Simulation summary

Task: estimate the r2SCAN+rVV10 result for As2 Cd1 Mg1 Zn1 (space group P3m1, trigonal).
Answer: ΔE_f -0.37 eV per atom

Task: estimate the the bands' velocities (r2SCAN, with PBEsol's spin-orbit correction) result for HfZrAl5Si (space group Pmm2) (spin-orbit: if heavy).
Answer: r2SCAN plasma frequency 3.50 eV

Task: estimate the r2SCAN+rVV10 result for P1 Rh1 S1 (space group Pbca, orthorhombic).
Answer: calculated band gap 1.41 eV

Q: What does r2SCAN give for the (331) face of fluorite-type cobalt disilicide (space group Fm-3m, cubic) (spin polarization neglected)?
A: The electron work function is 4.97 eV.
In the lab, CoSi2 (Fm-3m) shows a work function of 4.62 eV (polycrystal).